Calculations on GaI₆In₂Na [R-3] with HSE06 yield a mean electron mass of 1.39 electron masses.
Calculations on S₅SeSn₃ [R3] with r2SCAN+D3(BJ) yield a mean electron mass of 0.42 electron masses.
Calculations on O₂RbSb [C2/c] with PBEsol yield a mean electronic relative permittivity of 3.699 and a long-wavelength refractive index (mean over directions) of 1.923.
Calculations on Ti2PdNiZn2In2 [P-4m2] with MACE-MPA-0 (machine-learned potential) yield a lowest optical phonon at the zone centre (negative if imaginary) of -31.77 cm⁻¹.
Measurements on MgSe (F-43m) find a band gap of 4.0 eV (zincblende). Calculations on zincblende MgSe [F-43m] with HSE12 yield a computed band gap of 3.95 eV.
Measurements on unstrained Nb2O5 (orthorhombic, Pbam) find a band gap of 3.5 eV. Calculations on R-Nb₂O₅ (uniaxial [001] strain of -3%, laterally clamped) with HISS yield a computed smallest direct gap of 5.098 eV, an energy relative to the unstrained cell of 12.65 meV/atom and a uniaxial stress, positive in tension of -10.90 GPa.
Calculations on CNb₂Sb MAX phase with AM05 yield a density of states within about 0.2 eV of the Fermi level of 0.568 states/eV per atom.
Calculations on PbTa2O6 [C2/m] with PBEsol yield a transverse speed of sound in a polycrystal of 2.389 km/s and an elastic Debye temperature of 323.7 K.
Calculations on Ca2Bi2O7 [C2/m] with LDA yield a volume of 16.9 Å³ per atom.
Calculations on HfPd2 [I4/mmm] with PBEsol yield a resistivity times mean free path, ρλ (in the basal plane) of 9.051 10⁻¹⁶ Ω m² and a resistivity times mean free path, ρλ (along c) of 16.91 10⁻¹⁶ Ω m².
Calculations on Ba3SrGe2Se8 [Pm] with HSE06 (remark: doubtful: it includes the strain energy of another functional's geometry) yield an energy of mixing from Ba2GeSe4 and Sr2GeSe4 in the P21/m structure of -3.487 meV/atom.
With r²SCAN, we obtain for KLuO2 [P63/mmc] (on the lattice of KYO2) (remark: without LO-TO splitting) a top optical phonon of 482 cm⁻¹.